Calculated properties

* Y2PtTe, thin (11-20)-oriented layer, thickness ≈ 10 Å, indices referred to the ordered cell: DFT (PBEsol) unit cell dimension a 7.083 Å, unit-cell edge length b 7.582 Å, average distance from each atom to its closest neighbor 2.810 Å, thickness between the outermost atoms 8.624 Å
* Hf6ZrCN6 in Cm, S substituting for N (site 2 of 6), 1 in 18: r2SCAN meta-GGA unit cell dimension a 5.616 Å, unit-cell edge length b 3.243 Å, c 18.63 Å, average distance from the dopant site to its 6 nearest neighbors 2.496 Å, relative change in mean atomic volume 2.293 %
* Sr2HfTiO6 in C2/m, Ta at the Ti position, 1 of 4 replaced: r2SCAN meta-GGA unit cell dimension a 9.821 Å, unit-cell edge length b 5.680 Å, c 5.705 Å, average distance from the dopant site to its 6 nearest neighbors 1.980 Å, relative change in mean atomic volume 1.388 %
* Hf2Co6B in P4/mmm: r2SCAN meta-GGA unit cell dimension a 3.812 Å, c 7.299 Å
* SrCuO2 in Cmcm, Br at the O position (3-fold site), 1 of 16 replaced: r2SCAN meta-GGA unit cell dimension a 3.623 Å, unit-cell edge length b 16.26 Å, c 4.108 Å, average distance from the dopant site to its 3 nearest neighbors 2.230 Å, relative change in mean atomic volume 6.169 %
* Zr2TiC in P-6m2, N at the C position, 1 of 8 replaced: r2SCAN meta-GGA unit cell dimension a 3.176 Å, c 15.69 Å, average distance from the dopant site to its 6 nearest neighbors 2.202 Å, relative change in mean atomic volume -0.538 %
* MgMoN2 in P63/mmc, Gd substituting for Mo, 1 in 8: DFT (PBEsol) unit cell dimension a 2.957 Å, c 10.49 Å, average distance from the dopant site to its 6 nearest neighbors 2.247 Å, relative change in mean atomic volume 3.897 %
* Ti4Co7Ge6 in Im-3m, Al at the Ge position, 1 of 12 replaced: r2SCAN meta-GGA unit cell dimension a 7.590 Å, average distance from the dopant site to its 5 nearest neighbors 2.410 Å, relative change in mean atomic volume -0.010 %